DFT results

Q: What does r2SCAN+D3(BJ) give for RbLaO2 (rubidium lanthanum oxide) (space group No. 166) (on the lattice of KLaO2)?
A: The calculated smallest direct gap is 3.696 eV.

Q: What does GFN1-xTB (tight binding) give for Cu8Al (space group I4/mmm)?
A: The elastic constant C44 is 15.18 GPa, the Poisson's ratio (Hill average) is 0.417, the longitudinal speed of sound in a polycrystal is 3.272 km/s, the transverse speed of sound in a polycrystal is 1.234 km/s and the elastic Debye temperature is 171.0 K.